Simulation summary

PBE+D3(BJ) predicts that the (010) surface of Al3GaP4 (Cm) (9.6 Å film) has an ionization energy of 5.6 eV.
DFT-PBE predicts that the (001) surface of α-cristobalite-like CO2 (P41212) (7.1 Å film) has an ionization energy of 9.2 eV.
PBE+D3(BJ) predicts that a sheet of Bi2Te3 (R-3m) (2 layers) has an ionization energy of 5.0 eV. Experiment gives Bi2Te3 (R-3m) an ionisation energy of 5.3 eV (photoemission threshold).
DFT-PBE predicts that an In2WO6(001) slab (P42/mnm, No. 136) (t_film = 4.8 Å) has an ionization energy of 5.2 eV.